First-principles data

At the rev-vdW-DF2 level, a freestanding sheet of I-copper tungsten sulfide (thickness 1 layer) shows an ionization potential of 5.84 eV.
At the DFT (PBE) level, a (11-20)-oriented Al3GaN4 surface [R-3m] (d_slab = 5.8 Å) shows an ionization potential of 4.67 eV.
According to DFT (PBE), a (001)-oriented MoTaO4 surface [P21/c] (d_slab = 9.9 Å) (remark: doubtful: the cells may differ in a second way, such as a distortion that only some of them made, so their differences needn't come from the stated change) has an ionization potential of 5.24 eV.
According to rSCAN, a freestanding sheet of ScAsSeTe2 (remark: doubtful) has an ionization potential of 6.00 eV.
Experimentally, InSb (F-43m) has an ionisation energy of 4.77 eV. At the DFT (PBE) level, a (11-20)-oriented wurtzite indium(III) antimonide surface (d_slab = 9.4 Å) shows an ionization potential of 4.77 eV.
At the DFT (PBE) level, the (010) surface of MgZnO2 [Cm] (4.9 Å film) shows an ionization potential of 5.61 eV.
At the hybrid DFT (HSE06) level, a (11-20)-oriented AlIn2P3 surface [P3m1] (d_slab = 6.2 Å) shows an ionization potential of 5.86 eV.
At the DFT (PBE) level, a (010)-oriented GaInAs2 surface [Cm] (d_slab = 4.1 Å) shows an ionization potential of 5.08 eV.
At the SCAN level, the (010) surface of AlGa2B3N6 [Cm] (8.6 Å film) (remark: doubtful: the cells may differ in a second way, such as a distortion that only some of them made, so their differences needn't come from the stated change) shows an ionization potential of 5.50 eV.
At the DFT (PBE) level, the (10-11) surface of CaAl2Si2-type BaCd2As2 [P-3m1] (10.6 Å film) shows an ionization potential of 3.69 eV.
According to hybrid DFT (HSE06), a (110)-oriented sodium hydride surface [Fm-3m] (d_slab = 8.5 Å) has an ionization potential of 4.73 eV.
In the lab, HgTe (F-43m) shows an ionisation energy of 5.5 eV (photoelectric threshold). At the DFT (PBE) level, a (110)-oriented zinc-blende mercuric telluride surface (d_slab = 9.2 Å) shows an ionization potential of 4.77 eV.